{"compound": "TaV4WC6", "space_group": "P-6, No. 174", "method": "PBEsol", "mass density [g/cc]": 9.136, "average nearest-neighbour interatomic distance [Å]": 2.127, "a-axis length [Å]": 4.967, "lattice parameter c [Å]": 5.450, "mean separation ⟨d⟩ between tungsten and its 6 closest neighbors [Å]": 2.127, "mean separation ⟨d⟩ between tantalum and its 6 closest neighbors [Å]": 2.184}
{"compound": "MgSn2Br6", "space_group": "P-31m", "method": "r²SCAN", "formation energy from the elements [eV atom⁻¹]": -1.16}
{"compound": "AgCoAl", "space_group": "I4mm, No. 107", "method": "MACE-MPA-0 (machine-learned potential)", "atomic volume [Å³ per atom]": 14.1}
{"compound": "PbSi3C3Sn", "system": "neutral V_C center (site 1 of 3) in a sheet, periodic cell with 32 atoms", "method": "PBE+D3", "remark": "doubtful", "WF [eV]": 3.73}